Calculated properties

When the cubic TiMnIrZn(110) surface in F-43m, cubic (4.2 Å film) is calculated with LDA (remark: doubtful: it includes the strain energy of another functional's geometry), the surface energy is 2.2 J/m². When the tetragonal Sr2MnO3F(100) surface in P4/nmm, tetragonal (3.8 Å film) is calculated with r²SCAN+rVV10 (remark: not the ground state; doubtful: it includes the strain energy of another functional's geometry), the surface energy is 1.0 J/m². When the tetragonal Ti3Co2Cu(110) surface in P4/mmm, tetragonal (6.3 Å film) is calculated with PBEsol, the surface energy is 2.0 J/m². We ran HSE06 on the monoclinic Mo5Ag(100) surface in P2/m, monoclinic (8.0 Å film) (remark: doubtful: it includes the strain energy of another functional's geometry) and found that its surface energy is 3.0 J/m². We ran vdW-DF2 on the tetragonal ordered NbW0.8Mo0.2(110) surface in P4/mmm, tetragonal (6.8 Å film) (remark: doubtful: it includes the strain energy of another functional's geometry) and found that its surface energy is 2.3 J/m². We ran HSE06 on the (010) surface of GaAlSSe2 in Cc (11.5 Å film) and found that its surface energy is 0.3 J/m². We ran HSE06 on the (100) surface of InAl8 in I4/mmm (8.8 Å film) (remark: doubtful: it includes the strain energy of another functional's geometry) and found that its surface energy is 0.9 J/m². When the rhombohedral Sc2Au4ZnGa(11-20) surface in R-3m, rhombohedral (11.5 Å film) is calculated with HISS (remark: doubtful: it includes the strain energy of another functional's geometry), the surface energy is 1.1 J/m². We ran PBEsol on the orthorhombic MgGa(010) surface in Cmcm, orthorhombic (9.8 Å film) and found that its surface energy is 0.8 J/m². We ran MACE-MPA-0 (machine-learned potential) on the monoclinic Ca2Hf3O8(100) surface in C2/m, monoclinic (15.7 Å film) and found that its surface energy is 0.8 J/m². We ran HSE06 on the cubic Te(001) surface in Pm-3m, cubic (9.7 Å film) (remark: doubtful: it includes the strain energy of another functional's geometry) and found that its surface energy is 0.1 J/m². We ran HSE12s on the monoclinic ordered Mg0.2Cd0.8Se(010) surface in Cm, monoclinic (6.4 Å film) (remark: doubtful: it includes the strain energy of another functional's geometry) and found that its surface energy is 0.4 J/m². When the tetragonal DyMn2Ge2(100) surface in I4/mmm, tetragonal (3.9 Å film) is calculated with PET-OMat-S (machine-learned potential), the surface energy is 1.6 J/m². When the orthorhombic AgSn2Se3(010) surface in Immm, orthorhombic (8.6 Å film) is calculated with r2SCAN, the surface energy is 0.3 J/m². We ran r²SCAN+D3(BJ) on the monoclinic YbH2O2Cl(010) surface in P21/m, monoclinic (7.0 Å film) (remark: doubtful: it includes the strain energy of another functional's geometry) and found that its surface energy is 0.8 J/m². We ran PBEsol on the orthorhombic CaIn2SnBi2(110) surface in Pmc21, orthorhombic (8.5 Å film) and found that its surface energy is 0.4 J/m². When the orthorhombic Au5Ag(010) surface in Cmmm, orthorhombic (12.4 Å film) is calculated with r²SCAN+D3(BJ), the surface energy is 1.4 J/m². We ran r2SCAN on the (110) surface of Zr4PdAg in P4/mmm (9.3 Å film) and found that its surface energy is 1.8 J/m². When the monoclinic Ag4Zn2Ga5(001) surface in C2/m, monoclinic (6.3 Å film) is calculated with PBEsol, the surface energy is 0.9 J/m². We ran r2SCAN on the trigonal SrCuO6I(11-20) surface in P312, trigonal (10.3 Å film) and found that its surface energy is 1.2 J/m². When the (110) surface of Mg3La4Ge in P4/mmm (8.3 Å film) is calculated with PET-MAD-S 1.6 (machine-learned potential), the surface energy is 0.9 J/m². We ran LDA on the orthorhombic Ti3Pt2PdZn2Al(010) surface in Amm2, orthorhombic (12.8 Å film) (remark: doubtful: it includes the strain energy of another functional's geometry) and found that its surface energy is 2.8 J/m². We ran HSEsol+SOC on the anti-K2NiF4-type K4OBr2(100) surface (5.1 Å film) (remark: doubtful: it includes the strain energy of another functional's geometry) and found that its surface energy is 0.2 J/m². We ran r2SCAN on the orthorhombic ordered Mg0.2Hg0.8Se0.2Te0.8(010) surface in Imm2, orthorhombic (6.8 Å film) and found that its surface energy is 0.2 J/m².